First-principles data

We ran PET-OMAD-S+D3(BJ) (machine-learned potential) on In2Al5GaSe4S4 (#8) and found that its volume is 22.7 Å³ per atom.
We ran DFT-PBEsol on Ir3Rh (I4/mmm) and found that its volume is 13.9 Å³ per atom.
We ran SevenNet-0 (machine-learned potential) on lead orthogermanate (#70) and found that its volume is 17.0 Å³ per atom.
When SrCaIn2Al2TeSe7 (#1) is calculated with PET-MAD-S 1.6+D3(BJ) (machine-learned potential), the volume is 28.1 Å³ per atom.
We ran DFT-r2SCAN on Nb2WSi4Ge2 (#5) and found that its volume is 14.7 Å³ per atom.
We ran DFT-PBEsol on ScRu3Sn2 (P-3m1) and found that its volume is 16.0 Å³ per atom.
We ran PET-OMat-S (machine-learned potential) on InNiO3 (#161) and found that its volume is 11.2 Å³ per atom.
When CaNi4Si6 (#121) is calculated with MACE-MPA-0 (machine-learned potential), the volume is 14.3 Å³ per atom.
When Hg3SeTe2 (#8) is calculated with mBEEF, the volume is 33.0 Å³ per atom.
When NaLuSe2 (#166) is calculated with r2SCAN+SOC, the volume is 24.5 Å³ per atom.
When Ir4P5N3 (#1) is calculated with N12, the volume is 12.6 Å³ per atom.
When RuIrNi2Al4 (#166) is calculated with DFT-r2SCAN, the volume is 12.6 Å³ per atom.
When Zn5In2Se8 (#119) is calculated with DFT-r2SCAN, the volume is 24.9 Å³ per atom.
We ran SevenNet-l3i5 (machine-learned potential) on In2Ir2O7 (#227) and found that its volume is 11.7 Å³ per atom.
When TaMo2C (P63/mmc) is calculated with PET-OMat-S (machine-learned potential), the volume is 14.2 Å³ per atom.
When ordered CdAs1.25P0.75 (#1) is calculated with DFT-PBEsol, the volume is 25.5 Å³ per atom.
When PrFeSi (#129) is calculated with DFT-r2SCAN (remark: doubtful: the cell isn't fully relaxed), the volume is 19.8 Å³ per atom.
When MgRh3In2 (#123) is calculated with PET-MAD-S 1.6 (machine-learned potential), the volume is 15.9 Å³ per atom.
We ran MACE-MPA-0 (machine-learned potential) on ZrCo2P2 (#139) and found that its volume is 12.7 Å³ per atom.
When La3BiIn4O12 (#6) is calculated with DFT-HSE06, the volume is 14.0 Å³ per atom.
We ran DFT-HSE06 on CsAcS2 (#160) and found that its volume is 35.2 Å³ per atom.
When Co3PtNi2 (P3m1) is calculated with PET-OMat-S (machine-learned potential), the volume is 11.9 Å³ per atom.
When RhNi2Si3 (#123) is calculated with DFT-r2SCAN, the volume is 11.6 Å³ per atom.
When NdAlH6 (#166) is calculated with PET-OMat-S (machine-learned potential), the volume is 9.3 Å³ per atom.